formula & space group & case & theory & remark & result \\
\hline
YB$_{2}$C$_{2}$ (101) & I4/mcm, No. 140 & thickness t = 8.5 Å & r2SCAN+D3(BJ) & - & electron work function 3.15 eV \\
Sr$_{2}$Cu$_{3}$Se$_{2}$O$_{2}$ & I4/mmm, No. 139 & neutral Cu monovacancy (V$_\text{Cu}$) (4-fold site), 36-atom simulation cell, with respect to the elemental phases & DFT (PBEsol) & doubtful: a missing or small moment may come from starting with too little spin, or none & defect formation energy 0.59 eV \\
HfNbCN & P3m1, No. 156 & - & r2SCAN meta-GGA & - & unit-cell parameter a 3.122 Å; c 10.85 Å \\
BaSnTi$_{2}$O$_{6}$ & P4mm, No. 99 & F atom occupying an O lattice site (F$_\text{O}$) (site 4 of 4), site fraction 1/24 & DFT (PBEsol) & - & unit-cell parameter a 3.939 Å; c 7.912 Å; average distance from the dopant site to its nearest neighbor 2.044 Å; relative change in volume per atom -3.560 % \\
CdHg3Zn4Te8 & Pmm2 & neutral Zn vacancy (site 1 of 3), 32-atom cell, from the pure elements & DFT (PBEsol) & - & defect formation energy 1.91 eV \\
Zr$_{6}$PtPd (100) & I4/mmm, No. 139 & thickness t = 4.7 Å & DFT (PBEsol) & - & electron work function 3.85 eV \\
CaYPt$_{4}$Sn$_{2}$ & P$\bar{6}$m2, No. 187 & - & r2SCAN meta-GGA & - & mean atomic volume 20.3 Å^3/atom \\
MgLaIrGe$_{2}$ (100) & I$\bar{4}$m2, No. 119 & thickness t = 6.2 Å & optB86b-vdW & - & D(E) averaged from about 0.2 eV below to about 0.2 eV above E$_{F}$ 0.738 states/eV per atom \\